Task: estimate the DFT-r2SCAN result for Mg3ZnSi2O8 (space group R-3m) (on the lattice of Mg3ZnGe2O8).
Answer: mean NN distance 1.811 Å and avg. NN distance at the Si site (4 neighbors) 1.685 Å

Q: What does DFT-r2SCAN give for intermetallic BaNi$_{3}$ (space group R-3m, no. 166) (ε = +2% along [0001], all other strain components zero)?
A: The mean NN distance is 2.507 Å, the shortest bond length from Ba to its first coordination sphere is 2.926 Å and the distance from Ba to its farthest first-shell neighbor is 2.926 Å.